Simulation summary

At the r2SCAN meta-GGA level, La₃CrC₃ (Cmcm, #63) shows an interband ε2 at 0.5 eV of 11, an interband ε2 at 0.75 eV of 13, an interband ε2 at 1 eV of 13, an interband ε2 at 1.25 eV of 14, an interband ε2 at 1.5 eV of 14 and an interband ε2 at 2 eV of 13.
According to r2SCAN meta-GGA, Y₂Au₃Zn₄Ga (P4̄m2, #115) has an interband ε2 at 3 eV of 10 and an interband ε2 at 5 eV of 7.0.
At the r2SCAN meta-GGA level, SrAu₂Ga₂Sn (P3̄m1, #164) shows an interband ε2 at 0.5 eV of 41, an interband ε2 at 0.75 eV of 43, an interband ε2 at 1 eV of 40, an interband ε2 at 1.25 eV of 35, an interband ε2 at 1.5 eV of 23 and an interband ε2 at 2 eV of 18.
According to r2SCAN+U, MnCr2MoO8 (Cmmm) has an interband ε2 at 0.5 eV of 5.0, an interband ε2 at 0.75 eV of 2.0, an interband ε2 at 1 eV of 2.0, an interband ε2 at 1.25 eV of 3.0, an interband ε2 at 1.5 eV of 3.4 and an interband ε2 at 2 eV of 5.7.
According to r2SCAN meta-GGA, NbPt₂Cu (Pmmn, #59) has an interband ε2 at 3 eV of 22 and an interband ε2 at 5 eV of 11.
At the r2SCAN+rVV10 level, Ba₃SnBr₂ (Immm, #71) shows an interband ε2 at 0.5 eV of 8.7, an interband ε2 at 0.75 eV of 6.3, an interband ε2 at 1 eV of 6.6, an interband ε2 at 1.25 eV of 6.6, an interband ε2 at 1.5 eV of 7.3 and an interband ε2 at 2 eV of 5.2.
According to r2SCAN meta-GGA, MgRhIrSn (F4̄3m, #216) has an interband ε2 at 3 eV of 11 and an interband ε2 at 5 eV of 8.2.
According to r2SCAN meta-GGA, Sr₂Rh₃Ir₂B₄ (Fmmm, #69) has an interband ε2 at 0.5 eV of 26, an interband ε2 at 0.75 eV of 19, an interband ε2 at 1 eV of 16, an interband ε2 at 1.25 eV of 20, an interband ε2 at 1.5 eV of 16 and an interband ε2 at 2 eV of 19.
According to r2SCAN meta-GGA, La₃Zn₂Ga₄ (C2/m, #12) has an interband ε2 at 0.5 eV of 63, an interband ε2 at 0.75 eV of 42, an interband ε2 at 1 eV of 24, an interband ε2 at 1.25 eV of 20, an interband ε2 at 1.5 eV of 15 and an interband ε2 at 2 eV of 16.
According to r2SCAN meta-GGA, SrAlSi (P6₃/mmc, #194) has an interband ε2 at 0.5 eV of 3.7, an interband ε2 at 0.75 eV of 3.5, an interband ε2 at 1 eV of 19, an interband ε2 at 1.25 eV of 8.0, an interband ε2 at 1.5 eV of 4.6 and an interband ε2 at 2 eV of 5.4.
According to r2SCAN meta-GGA, YCuPO (P4/nmm) has an interband ε2 at 0.5 eV of 16, an interband ε2 at 0.75 eV of 14, an interband ε2 at 1 eV of 3.0, an interband ε2 at 1.25 eV of 0.47, an interband ε2 at 1.5 eV of 0.44 and an interband ε2 at 2 eV of 3.1.
According to r2SCAN meta-GGA, MgPt (Pm-3m) has an interband ε2 at 0.5 eV of 32, an interband ε2 at 0.75 eV of 19, an interband ε2 at 1 eV of 16, an interband ε2 at 1.25 eV of 17, an interband ε2 at 1.5 eV of 17 and an interband ε2 at 2 eV of 14.